Relaxed structures from a DFT study of interstitial H near the interface of Al2O3 on In0.5Ga0.5As(110)

They can include metastable forms and reference structures, such as a clean host or a free molecule. Learned potentials proposed many of the starting structures, and made any amorphous part.

A periodic cell (Al120As108Ga60H9In48O180, charge -1), relaxed in HSE06:
525
Lattice="11.849 12.4576 0 -11.849 12.4576 0 0.4713 -0.3127 30.4117" pbc="T T T"
As 1.62 4.113 0.143
As 1.603 8.228 0.187
As -4.492 8.258 0.182
As 7.365 8.263 0.176
As 1.63 16.575 0.162
As 1.616 20.68 0.199
As -10.231 12.426 0.322
As 1.619 12.424 0.321
Ga 3.072 6.178 0.447
As -4.029 16.599 0.437
As 7.812 16.602 0.441
Ga 3.08 18.634 0.497
Ga -2.948 6.458 0.675
Ga -2.909 10.03 0.723
Ga 8.944 10.031 0.722
Ga -2.773 14.368 0.65
Ga 9.073 14.368 0.653
Ga -2.948 18.914 0.666
Ga 2.718 10.281 0.844
As -4.103 12.281 0.828
As 7.745 12.281 0.827
Ga -9.133 10.287 0.852
Ga -9.113 14.545 0.885
Ga 2.734 14.539 0.892
H -3.289 12.293 2.108
H 8.559 12.296 2.107
In 0.218 4.113 2.371
In 0.213 16.573 2.374
In 0.265 20.665 2.449
As 4.429 6.149 2.519
In -5.798 8.197 2.469
In 0.272 8.21 2.453
In 6.053 8.191 2.459
In -11.69 12.349 2.509
In 0.159 12.338 2.508
In -5.744 16.609 2.493
In 6.103 16.604 2.502
As -1.371 2.018 2.641
As -1.411 6.187 2.572
As -7.451 10.24 2.632
As -1.412 10.226 2.646
As 4.401 10.236 2.625
As -1.363 14.471 2.639
As -7.396 14.556 2.624
As 4.45 14.553 2.632
As -1.415 18.644 2.567
As 4.43 18.607 2.584
As -1.404 22.689 2.643
In -6.016 12.381 2.692
In 5.833 12.373 2.693
As 1.69 4.08 4.572
Ga 3.143 6.117 4.625
Ga -2.834 6.155 4.646
As -4.239 8.213 4.589
As 1.737 8.188 4.62
As 7.614 8.215 4.586
As -10.14 12.363 4.64
As 1.71 12.365 4.638
As -4.202 16.526 4.615
As 1.679 16.544 4.59
As 7.644 16.527 4.617
Ga -2.835 18.612 4.638
As 1.725 20.645 4.628
Ga -8.792 10.274 4.723
Ga -2.879 10.29 4.661
Ga 3.056 10.27 4.715
Ga 8.981 10.279 4.657
As -4.273 12.374 4.669
As 7.578 12.362 4.669
Ga -2.86 14.443 4.653
Ga 8.981 14.432 4.66
Ga -8.799 14.476 4.697
Ga 3.05 14.475 4.705
Ga 3.114 18.577 4.666
As 4.525 6.116 6.645
As -1.501 1.982 6.716
In 0.124 4.071 6.688
As -1.508 6.13 6.721
In -5.807 8.193 6.7
In 0.116 8.193 6.685
In 6.059 8.213 6.71
As -1.505 10.28 6.699
In 0.094 12.351 6.707
As -1.503 14.427 6.731
In -5.782 16.485 6.726
In 0.087 16.508 6.677
In 6.051 16.505 6.712
As -1.502 18.586 6.721
As 4.449 18.573 6.735
In 0.087 20.661 6.671
As -1.502 22.744 6.715
In 0.093 24.826 6.709
H 1.553 6.101 6.841
As -7.399 10.274 6.76
As 4.443 10.279 6.762
In -5.827 12.372 6.784
In 6.024 12.361 6.784
As -7.429 14.44 6.768
As 4.43 14.445 6.763
Ga 2.583 6.112 8.139
As 1.63 3.923 8.825
Ga -2.861 6.111 8.795
As -4.221 8.193 8.787
As 7.611 8.188 8.817
As 1.646 8.312 8.794
Ga -8.8 10.247 8.809
Ga -2.859 10.278 8.771
Ga 3.068 10.31 8.835
Ga 8.975 10.262 8.787
As -10.172 12.313 8.8
As 1.677 12.369 8.799
Ga -2.865 14.426 8.824
Ga 3.03 14.443 8.824
Ga 8.999 14.411 8.806
As -4.238 16.488 8.837
As 1.654 16.505 8.786
As 7.627 16.484 8.806
Ga -2.878 18.569 8.799
Ga 3.04 18.566 8.771
As 1.672 20.64 8.758
As 7.618 12.348 8.851
As -4.231 12.351 8.851
Ga -8.802 14.382 8.854
As 4.275 6.091 10.61
As 4.44 18.552 10.805
In 0.081 20.642 10.84
As -1.522 1.937 10.915
In 0.092 3.999 10.931
As -1.492 6.096 10.878
In 5.944 8.058 10.87
In -5.826 8.172 10.858
In 0.091 8.201 10.875
As 4.469 10.241 10.869
As -7.404 10.254 10.856
As -1.528 10.268 10.853
In 0.098 12.331 10.893
In 6.003 12.345 10.923
In 11.946 12.328 10.893
In -5.845 12.358 10.924
As -7.427 14.417 10.914
As -1.515 14.402 10.912
As 4.398 14.406 10.899
In 0.082 16.476 10.896
In 6.01 16.46 10.869
In -5.916 16.571 10.883
As -1.513 18.555 10.884
As -1.523 22.72 10.851
Ga 3.167 6.09 12.779
Ga -2.918 6.058 12.914
As 7.555 8.143 12.947
As 1.744 8.156 12.898
Ga -8.72 10.237 12.945
Ga 3.127 10.232 12.94
Ga -2.979 10.288 12.857
Ga 8.857 10.27 12.85
As 1.729 16.476 12.948
Ga -2.944 18.515 12.925
Ga 3.085 18.55 12.853
As 1.722 20.63 12.88
As 1.752 4.033 12.965
As -4.27 8.148 12.962
As -10.119 12.29 12.959
As 1.731 12.291 12.958
Ga -8.774 14.387 13.005
Ga -2.92 14.393 12.978
Ga 3.077 14.384 13.008
Ga 8.939 14.374 12.986
As -4.318 16.459 12.973
As 7.554 16.456 12.985
As 7.513 12.346 13.051
As -4.334 12.351 13.051
In -0.028 8.162 14.806
As -1.593 10.218 14.843
In -0.045 20.621 14.801
As -1.605 22.677 14.839
As -1.513 6.029 14.946
In 11.86 12.25 14.922
In 0.012 12.255 14.922
As -1.521 18.487 14.946
As -1.393 1.955 14.969
In 0.173 4.022 15.034
As 4.341 6.087 14.959
As 4.495 10.248 15.043
As -7.351 10.255 15.041
As -1.402 14.411 14.965
In 0.158 16.478 15.033
As 4.345 18.545 14.969
In -5.852 8.121 15.066
In 5.996 8.112 15.066
As -7.418 14.382 15.145
As 4.434 14.379 15.143
In -5.884 16.479 15.099
In 5.969 16.473 15.098
In 6.171 12.35 15.363
In -5.676 12.364 15.363
Ga 2.551 6.327 16.656
Ga 2.544 18.784 16.66
Ga -9.086 9.931 16.759
Ga 2.763 9.925 16.762
Ga -2.897 10.241 16.929
Ga 8.948 10.237 16.931
Ga -2.864 6.007 17.012
As -10.177 12.211 16.969
As 1.674 12.211 16.968
Ga -9.035 14.4 17.021
Ga 2.814 14.398 17.018
As -3.977 16.279 16.962
As 7.874 16.278 16.958
Ga -2.865 18.464 17.017
As 1.07 8.19 17.084
As 1.071 20.652 17.071
As -4.271 8.056 17.189
As 7.577 8.055 17.192
As 1.463 4.142 17.327
Ga 9.523 14.243 17.253
Ga -2.331 14.253 17.251
As 1.461 16.598 17.319
As -4.031 12.405 17.445
As 7.816 12.403 17.444
H -8.358 9.483 18.212
H 3.49 9.488 18.219
O 3.549 6.657 18.253
O -1.486 9.986 18.297
H -4.735 16.335 18.27
H 7.107 16.341 18.262
O 3.544 19.113 18.254
O -1.486 22.442 18.297
O -1.134 2.792 18.448
O -1.13 15.252 18.448
O -1.905 5.533 18.837
O -1.904 17.992 18.841
O -8.442 13.925 18.911
O 3.407 13.926 18.908
Al -0.565 4.395 19.047
O -1.361 12.917 19.049
O 10.487 12.916 19.048
Al -0.565 16.854 19.05
O -6.872 16.571 19.121
O 4.978 16.571 19.12
Al -0.826 11.337 19.212
Al 11.023 11.336 19.211
Al -9.73 12.604 19.313
Al 2.119 12.603 19.312
Al 3.815 5.371 19.396
Al 3.862 8.001 19.372
Al 3.815 17.828 19.398
Al 3.862 20.458 19.371
Al -4.781 8.479 19.635
Al 7.067 8.479 19.638
O -6.585 9.098 19.595
O 5.264 9.099 19.597
Al -2.085 9.125 19.743
O -3.767 9.903 19.697
O 8.082 9.903 19.698
Al -2.086 21.583 19.744
O 0.821 11.187 19.775
O 0.821 23.645 19.777
Al -0.694 1.81 19.947
O -3.059 7.685 19.875
Al -0.693 14.268 19.946
O -3.06 20.144 19.88
Al -7.834 15.198 19.978
Al 4.016 15.197 19.976
O -5.55 11.612 20.092
O 6.299 11.612 20.094
O 2.8 4.151 20.222
Al -2.845 6.05 20.248
O -8.596 11.276 20.218
O 3.253 11.278 20.22
O 2.799 16.608 20.219
Al -2.847 18.508 20.25
O 1.11 1.38 20.264
O 2.3 8.383 20.314
O 1.112 13.838 20.263
O 2.299 20.84 20.311
O 0.72 5.74 20.428
O 4.556 6.641 20.411
Al -6.936 10.639 20.39
Al 4.912 10.639 20.392
O -5.912 14.807 20.429
O 5.938 14.807 20.427
Al -5.616 16.528 20.377
Al 6.235 16.527 20.376
O 0.719 18.196 20.425
O 4.558 19.099 20.409
O -4.498 5.421 20.517
Al 1.934 10.111 20.54
O -4.5 17.879 20.518
Al 1.934 22.568 20.54
O -0.903 3.614 20.714
O -0.55 8.56 20.689
O -0.902 16.072 20.715
O -0.549 21.017 20.688
O -1.752 10.757 20.774
O 10.098 10.757 20.775
Al -3.728 11.237 20.765
Al 8.121 11.237 20.766
Al -5.517 13.183 20.773
Al 6.333 13.183 20.773
Al 0.816 7.425 20.89
Al 0.815 19.881 20.889
O -3.787 13.026 21.118
O 8.063 13.027 21.119
O -5.105 7.983 21.413
O 6.742 7.984 21.415
Al 1.671 4.66 21.481
Al 1.67 17.116 21.479
Al -5.946 6.398 21.556
Al 5.901 6.399 21.559
O -1.166 13.676 21.689
O 10.683 13.678 21.69
O -8.301 14.64 21.662
O 3.549 14.64 21.66
Al 1.858 1.824 21.787
Al 1.859 14.28 21.786
O -2.003 5.954 21.862
O -6.444 17.044 21.868
O 5.406 17.043 21.867
O -2.004 18.411 21.863
Al -0.636 9.971 21.977
Al -0.635 22.429 21.977
O -6.844 10.217 22.147
O 5.004 10.22 22.15
O -6.603 12.902 22.079
O 5.247 12.904 22.08
Al -1.606 4.227 22.226
O 1.225 9.984 22.158
Al -2.816 13.901 22.237
Al 9.032 13.903 22.238
Al -1.607 16.683 22.226
O 1.226 22.44 22.158
O -4.074 10.527 22.403
O 7.775 10.527 22.404
O 1.147 3.241 22.508
O 1.148 15.697 22.507
Al -5.359 9.282 22.566
Al 6.488 9.283 22.569
O -3.079 15.632 22.609
O 8.771 15.634 22.61
O 2.625 5.477 22.717
O 0.589 7.12 22.714
O 2.625 17.933 22.715
O 0.589 19.575 22.713
Al -1.199 7.182 22.991
O -10.42 12.996 22.956
O 1.43 12.995 22.955
Al -7.027 14.465 22.982
Al 4.823 14.466 22.98
Al -1.199 19.64 22.99
O 5.175 6.65 23.139
Al -0.364 12.906 23.055
Al 11.484 12.908 23.056
O 5.175 19.108 23.136
O -1.405 8.911 23.191
O -1.404 21.368 23.19
Al 4.322 5.076 23.317
O -0.783 11.269 23.298
O 11.067 11.269 23.299
Al -7.073 11.647 23.26
Al 4.776 11.65 23.262
Al 4.323 17.533 23.315
O -0.697 4.414 23.714
Al 1.978 9.701 23.727
O -2.888 12.929 23.715
O 8.961 12.93 23.717
O -0.697 16.871 23.713
Al 1.979 22.157 23.727
O 2.901 8.222 23.85
O 2.901 20.677 23.847
Al 1.973 6.66 23.911
O -5.386 14.468 23.875
O 6.465 14.471 23.874
Al 1.973 19.116 23.909
Al -3.875 11.425 23.955
Al 7.975 11.426 23.955
O -7.557 15.915 24.026
O 4.291 15.915 24.024
O -8.64 10.945 24.14
O 3.205 10.951 24.141
Al -4.227 15.793 24.104
Al 7.623 15.797 24.106
O -5.687 8.753 24.192
O 6.161 8.755 24.195
O -5.573 11.737 24.2
O 6.278 11.741 24.201
O -7.747 13.234 24.155
O 4.102 13.237 24.155
Al 0.485 3.028 24.29
Al 0.486 15.483 24.288
O -0.649 1.592 24.363
Al 4.538 7.682 24.402
O -0.649 14.048 24.361
Al 4.539 20.14 24.398
Al 2.361 13.046 24.482
Al -9.488 13.051 24.482
O -1.709 6.735 24.612
Al -1.116 10.071 24.598
O -4.9 17.242 24.647
O -1.707 19.192 24.611
Al -1.115 22.528 24.599
O 6.943 17.242 24.651
O 2.079 2.271 24.945
O 3.614 6.058 24.901
O 0.71 9.722 24.919
O 2.078 14.725 24.944
O 3.616 18.514 24.899
O 0.711 22.178 24.919
O -2.966 10.316 24.957
O 8.884 10.317 24.958
Al -2.318 13.775 25.224
Al 9.531 13.778 25.225
Al -0.596 5.365 25.254
Al -5.813 13.189 25.257
Al 6.042 13.195 25.256
O -3.009 15.408 25.346
O 8.839 15.412 25.348
Al -0.595 17.822 25.252
O 0.921 6.428 25.387
O 0.923 18.883 25.387
Al -8.141 15.284 25.559
Al 3.708 15.279 25.556
O 0.261 16.327 25.847
O 0.261 3.871 25.85
Al -5.282 8.523 25.908
Al 6.567 8.522 25.91
Al -8.522 11.065 25.982
Al 3.325 11.064 25.984
O -9.785 12.299 26.041
O 2.063 12.299 26.043
O -4.112 12.972 25.953
O 7.74 12.975 25.954
O -4.307 7.03 26.074
Al -2.558 7.053 26.145
O -7.015 8.195 26.121
O 4.835 8.194 26.124
O -4.306 19.487 26.073
Al -2.556 19.51 26.145
O -6.913 11.478 26.306
O 4.935 11.473 26.307
O -6.825 14.291 26.326
O 5.027 14.29 26.325
Al -4.982 17.788 26.281
Al 6.864 17.789 26.285
O -1.064 10.339 26.374
O -1.063 22.794 26.374
Al 3.794 5.643 26.632
Al 3.795 18.099 26.63
O 3.005 4.018 26.726
O -1.634 5.671 26.75
O 3.007 16.473 26.722
O -1.631 18.129 26.748
O 2.53 9.742 26.828
Al 0.663 9.973 26.772
Al -2.851 10.121 26.78
Al 8.999 10.121 26.781
O 2.531 22.199 26.826
Al 0.665 22.429 26.772
O -4.697 9.839 26.919
O 7.154 9.838 26.92
O -1.741 13.905 26.871
O 10.107 13.908 26.873
O 5.385 5.459 27.057
Al 1.194 6.846 27.135
O 5.384 17.921 27.066
Al 1.196 19.301 27.136
Al 1.336 3.696 27.249
Al -2.85 15.53 27.151
Al 8.998 15.532 27.154
Al 1.338 16.151 27.242
O -2.385 8.391 27.272
O -2.383 20.848 27.271
O 2.91 6.994 27.421
O 2.912 19.449 27.423
Al 3.75 8.594 27.509
O -4.107 16.782 27.477
O 7.739 16.782 27.48
Al 3.751 21.051 27.506
O 0.311 8.301 27.577
O 0.315 20.757 27.579
Al -6.081 10.753 27.681
Al 5.768 10.752 27.681
Al -3.918 12.822 27.716
Al 7.933 12.823 27.717
O 0.954 2 27.811
Al -10.08 12.806 27.821
Al 1.769 12.805 27.823
O 0.956 14.46 27.815
O 0.757 5.298 27.941
O 0.761 17.751 27.94
O -2.763 11.494 27.966
O 0.508 11.485 27.955
O 9.088 11.494 27.965
O 0.51 23.942 27.953
Al -6.88 13.687 28.071
Al 4.971 13.686 28.071
Al -0.751 1.883 28.243
O -8.445 13.029 28.248
O 3.405 13.028 28.248
Al -0.751 14.339 28.241
O -1.433 3.533 28.31
Al -0.977 5.234 28.339
O -5.554 12.356 28.282
O 6.297 12.356 28.281
O -3.786 14.466 28.267
O 8.062 14.467 28.27
O -1.432 15.989 28.306
Al -0.975 17.689 28.337
O -7.089 9.594 28.471
O 4.759 9.595 28.474
Al -1.175 8.271 28.613
Al -1.174 20.728 28.613
Al -1.118 11.501 28.779
Al 10.734 11.502 28.777
Al -4.88 15.79 28.849
Al 6.966 15.79 28.852
O -6.401 15.045 29.004
O 5.447 15.044 29.005
O -1.333 6.624 29.339
O -1.327 19.079 29.337
O -1.269 9.831 29.477
O -1.146 13.186 29.493
O 10.704 13.186 29.493
O -1.264 22.289 29.476
H 4.573 5.873 29.669
H 4.619 18.328 29.752
